DFT results

Within HSE06 hybrid DFT, Mg$_3$Pb$_4$Se$_7$ (C2/m, no. 12) is found to have a calculated band gap of 1.3 eV. Within N12, MoWO$_6$ (P1, no. 1) (remark: doubtful) is found to have an electron effective mass of 0.90 m0. Within HISS, the RbCuO$_2$(100) surface (Cmcm, no. 63) (7.3 Å thick layer) is found to have an E$_{vac}$ − E$_{VBM}$ of 5.5 eV. Within HSE12s, the Au$_2$GeBi$_2$(100) surface (P$\bar{1}$, no. 2) (7.9 Å thick layer) is found to have a calculated band gap of 0.0 eV.